According to HSE, the nitrogen-nitrogen pair (N<sub>i</sub>–N<sub>i</sub>) in 4H-silicon carbide in #186 (4H polytype, charge +1, spin 1/2, about C1 symmetry, nucleus: Si with 2 N at 1.67 to 1.73 Å and 3 C at 1.79 to 2.24 Å, 1.67 Å from the atom with the most spin) (remark: this charge is never the stable one; the isotropic part lacks core polarization) has a weakest principal silicon-29 hyperfine coupling of 21.4 MHz, a ²⁹Si A-tensor principal component of second-largest magnitude of 23.9 MHz and a largest-magnitude principal value of the ²⁹Si hyperfine tensor of 24.6 MHz.